DFT results

We ran r²SCAN+U on Mn3B7O13I (F-43c) and found that its Pugh ratio (K/G) is 1.78, its longitudinal elastic wave velocity (v_l) is 8.25 km/s, its v_t is 4.68 km/s, its average sound velocity is 5.20 km/s, its Debye temperature (Θ_D) is 725 K and its minimal lattice thermal conductivity (k_min) is 2.1 W/m·K.
When SrTi(AsO4)2 (C2/m) is calculated with r2SCAN meta-GGA, the Pugh ratio (K/G) is 1.43, the longitudinal elastic wave velocity (v_l) is 5.46 km/s, the v_t is 3.28 km/s, the average sound velocity is 3.63 km/s, the Debye temperature (Θ_D) is 450 K and the minimal lattice thermal conductivity (k_min) is 1.2 W/m·K.
When Ti5Mn4Fe (P4/mmm) is calculated with r2SCAN meta-GGA (remark: metallic, and in good metals electrons carry most of the heat), the Pugh ratio (K/G) is 1.08, the longitudinal elastic wave velocity (v_l) is 4.92 km/s, the v_t is 3.17 km/s, the average sound velocity is 3.48 km/s, the Debye temperature (Θ_D) is 433 K and the minimal lattice thermal conductivity (k_min) is 1.1 W/m·K.
We ran r2SCAN meta-GGA on Sr3Ca2Mg4 (P-3m1) (remark: metallic, and in good metals electrons carry most of the heat) and found that its Pugh ratio (K/G) is 2.18, its longitudinal elastic wave velocity (v_l) is 3.84 km/s, its v_t is 2.05 km/s, its average sound velocity is 2.29 km/s, its Debye temperature (Θ_D) is 206 K and its minimal lattice thermal conductivity (k_min) is 0.40 W/m·K.
We ran r2SCAN meta-GGA on SrCaZn2 (R3m) (remark: metallic, and in good metals electrons carry most of the heat) and found that its Pugh ratio (K/G) is 2.11, its longitudinal elastic wave velocity (v_l) is 3.27 km/s, its v_t is 1.76 km/s, its average sound velocity is 1.97 km/s, its Debye temperature (Θ_D) is 185 K and its minimal lattice thermal conductivity (k_min) is 0.38 W/m·K.
We ran r²SCAN+rVV10 on C12H12Cl4Cu2N6 (C2/c) and found that its Pugh ratio (K/G) is 1.89, its longitudinal elastic wave velocity (v_l) is 3.57 km/s, its v_t is 1.99 km/s, its average sound velocity is 2.21 km/s, its Debye temperature (Θ_D) is 293 K and its minimal lattice thermal conductivity (k_min) is 0.83 W/m·K.
When TiFeCo2Ir2Al2 (P-4m2) is calculated with r2SCAN meta-GGA (remark: metallic, and in good metals electrons carry most of the heat), the Pugh ratio (K/G) is 2.01, the longitudinal elastic wave velocity (v_l) is 5.79 km/s, the v_t is 3.17 km/s, the average sound velocity is 3.53 km/s, the Debye temperature (Θ_D) is 446 K and the minimal lattice thermal conductivity (k_min) is 1.2 W/m·K.
When Y2Co2GeSiC (Cm) is calculated with r2SCAN meta-GGA (remark: metallic, and in good metals electrons carry most of the heat), the Pugh ratio (K/G) is 1.59, the longitudinal elastic wave velocity (v_l) is 6.02 km/s, the v_t is 3.52 km/s, the average sound velocity is 3.90 km/s, the Debye temperature (Θ_D) is 465 K and the minimal lattice thermal conductivity (k_min) is 1.2 W/m·K.
When γ-AgI is calculated with r²SCAN+rVV10, the Pugh ratio (K/G) is 7.91, the longitudinal elastic wave velocity (v_l) is 2.58 km/s, the v_t is 0.85 km/s, the average sound velocity is 0.97 km/s, the Debye temperature (Θ_D) is 88 K and the minimal lattice thermal conductivity (k_min) is 0.22 W/m·K. In the lab, it shows a longitudinal speed of sound of 2.28 km/s (B3, polycrystal), a transverse speed of sound of 0.86 km/s (B3, polycrystal) and a Debye temperature of 134 K (zincblende).
We ran r2SCAN meta-GGA on Hf4MnCu (P4/mmm) (remark: metallic, and in good metals electrons carry most of the heat) and found that its Pugh ratio (K/G) is 1.86, its longitudinal elastic wave velocity (v_l) is 3.93 km/s, its v_t is 2.20 km/s, its average sound velocity is 2.45 km/s, its Debye temperature (Θ_D) is 272 K and its minimal lattice thermal conductivity (k_min) is 0.65 W/m·K.
We ran r2SCAN meta-GGA on Ni9RhPt2 (P4/mmm) (remark: metallic, and in good metals electrons carry most of the heat) and found that its Pugh ratio (K/G) is 2.30, its longitudinal elastic wave velocity (v_l) is 5.41 km/s, its v_t is 2.84 km/s, its average sound velocity is 3.17 km/s, its Debye temperature (Θ_D) is 415 K and its minimal lattice thermal conductivity (k_min) is 1.2 W/m·K.
We ran r2SCAN meta-GGA on Fe2RhPt (P4/mmm) (remark: metallic, and in good metals electrons carry most of the heat) and found that its Pugh ratio (K/G) is 2.19, its longitudinal elastic wave velocity (v_l) is 5.25 km/s, its v_t is 2.79 km/s, its average sound velocity is 3.12 km/s, its Debye temperature (Θ_D) is 390 K and its minimal lattice thermal conductivity (k_min) is 1.1 W/m·K.
When Ag2MgSiS4 (I-4) is calculated with r2SCAN meta-GGA, the Pugh ratio (K/G) is 3.73, the longitudinal elastic wave velocity (v_l) is 4.74 km/s, the v_t is 2.11 km/s, the average sound velocity is 2.38 km/s, the Debye temperature (Θ_D) is 254 K and the minimal lattice thermal conductivity (k_min) is 0.64 W/m·K.
We ran r2SCAN meta-GGA on Ba2MgGa2P4 (C2/m) and found that its Pugh ratio (K/G) is 1.75, its longitudinal elastic wave velocity (v_l) is 4.64 km/s, its v_t is 2.64 km/s, its average sound velocity is 2.93 km/s, its Debye temperature (Θ_D) is 304 K and its minimal lattice thermal conductivity (k_min) is 0.67 W/m·K.
We ran r²SCAN+U on MnGe2O6 (P42/mnm) and found that its Pugh ratio (K/G) is 1.74, its longitudinal elastic wave velocity (v_l) is 8.69 km/s, its v_t is 4.96 km/s, its average sound velocity is 5.51 km/s, its Debye temperature (Θ_D) is 780 K and its minimal lattice thermal conductivity (k_min) is 2.3 W/m·K.
We ran r2SCAN meta-GGA on Y3Zn (Immm) (remark: metallic, and in good metals electrons carry most of the heat) and found that its Pugh ratio (K/G) is 1.45, its longitudinal elastic wave velocity (v_l) is 4.32 km/s, its v_t is 2.59 km/s, its average sound velocity is 2.86 km/s, its Debye temperature (Θ_D) is 282 K and its minimal lattice thermal conductivity (k_min) is 0.58 W/m·K.